{"formula": "cubic K4MnCl6 (potassium manganese chloride)", "sg": "No. 229", "case": "S replacing Cl, 1 in 18", "xc": "PBEsol+DMFT", "maximum dynamically screened moment of a d shell in the paramagnetic state [μ_B]": 4.870, "largest instantaneous d-electron local moment [μ_B]": 4.883}
{"formula": "La3VAlS7", "sg": "P63", "xc": "PBEsol+DMFT", "remark": "not the ground state", "maximum dynamically screened moment of a d shell in the paramagnetic state [μ_B]": 2.834, "largest instantaneous d-electron local moment [μ_B]": 3.008}